Calculated properties

C_Hf near the a-HfO$_2$/a-InGaZn$_4$O$_7$ interface, a-HfO$_2$ side, 1.2 Å from interface 1, site with 5 O nearest neighbors by TASK (remark: one site in one model; includes a wider rearrangement of the stack; involves a charge at which the stack's own anions bond to each other; the same calculation in HSE06 missed its lab check) => trap energy E$_T$ − E$_V$ for the +2/0 transition, with respect to the a-InGaZn$_4$O$_7$ valence band 0.50 eV